{"formula": "Cd₂Hg₅S₇", "sg": "R3m, No. 160", "xc": "PET-OMat-S (machine-learned potential)", "second-order elastic constant C44 [GPa]": 14.25, "Poisson's ratio ν_H in the Hill approximation": 0.352, "polycrystalline longitudinal sound velocity [km s⁻¹]": 3.345, "transverse acoustic velocity v_T in polycrystalline form [km s⁻¹]": 1.599, "Debye temperature derived from elastic moduli [K]": 179.0}
{"formula": "Mn₄NiAl₅", "sg": "P4/mmm, No. 123", "xc": "PET-OMat-S (machine-learned potential)", "second-order elastic constant C44 [GPa]": 119.7, "Poisson's ratio ν_H in the Hill approximation": 0.255, "polycrystalline longitudinal sound velocity [km s⁻¹]": 6.965, "transverse acoustic velocity v_T in polycrystalline form [km s⁻¹]": 3.994, "Debye temperature derived from elastic moduli [K]": 561.7}
{"formula": "CoNiGeSi₃", "sg": "R3m, No. 160", "xc": "MACE-MPA-0 (machine-learned potential)", "second-order elastic constant C44 [GPa]": 46.23, "Poisson's ratio ν_H in the Hill approximation": 0.346, "polycrystalline longitudinal sound velocity [km s⁻¹]": 6.461, "transverse acoustic velocity v_T in polycrystalline form [km s⁻¹]": 3.132, "Debye temperature derived from elastic moduli [K]": 437.3}
{"formula": "Nb4W2Ta3", "sg": "P-3m1", "xc": "PET-OMat-S (machine-learned potential)", "second-order elastic constant C44 [GPa]": 36.28, "Poisson's ratio ν_H in the Hill approximation": 0.429, "polycrystalline longitudinal sound velocity [km s⁻¹]": 4.199, "transverse acoustic velocity v_T in polycrystalline form [km s⁻¹]": 1.480, "Debye temperature derived from elastic moduli [K]": 192.0}